{"compound": "Ti-doped InP (F-43m, 6.1×10²⁰ cm⁻³, 3.12% of In sites substituted)", "system": "periodic neutral doping, host r2SCAN-rVV10 lattice, site symmetry -42m, without spin-orbit coupling", "method": "TASK on r²SCAN geometries", "remark": "not checked against measurements; another form is close in energy, and other methods may prefer it", "calculated average energy of the lowest majority-spin Ti d gap state above the VB edge [eV]": 0.82, "calculated bottom of the lowest majority-spin Ti d level in the gap (above the valence band edge) [eV]": 0.80, "calculated E_top of the lowest majority-spin Ti d gap level, E − E_VBM [eV]": 0.87, "occupation of the lowest majority-spin Ti d level in the band gap [%]": 100, "share on Ti of the lowest majority-spin Ti d level in the gap [%]": 78}